{"compound": "SmBiV₂O₈", "space_group": "I4₁32", "method": "r2SCAN meta-GGA", "remark": "without LO-TO splitting", "highest Γ-point phonon frequency [cm^-1]": 938}
{"compound": "CsBi3Se5", "space_group": "Pnma", "method": "r2SCAN+rVV10", "density ρ [g/cm³]": 6.65, "energy relative to the most stable decomposition products [meV/atom]": -3, "E_coh per atom [eV atom⁻¹]": 3.11}